First-principles data

A surface Hf atom (bonded to 6 O, and to S of the adsorbate; 1.6 Å below the adsorbate-free surface's top heavy atom) beside intact adsorbed COS on hydroxylated monoclinic HfO2 (-111) facet with 2.3 terminal OH and 2.3 μ-OH groups per nm² (coverage = 0.76/nm2) was studied in HSE06 ΔSCF on r2SCAN+rVV10 geometries (remark: its lab check passed, but had no case like this; its calibration, in a metal, may not carry over; at best metastable, as a reacted form is lower; less sure for a transition metal in a compound), where its EB(Hf 4f7/2) (adsorbate-free surface E_vac = 0, calibrated to one experimental line) equals 21.49 eV.